{"formula": "ordered Si0.5Ge0.5", "sg": "P3m1, #156", "case": "+1% [1-100] uniaxial strain", "xc": "LDA", "average strain perpendicular to the loading direction [%]": -0.175}
{"formula": "CuIn3", "sg": "P6_3/mmc, #194", "xc": "PBEsol", "density of states within about 0.2 eV of the Fermi energy [states/eV per atom]": 0.379, "total energy with respect to the C2/m structure [meV per atom]": 76.95}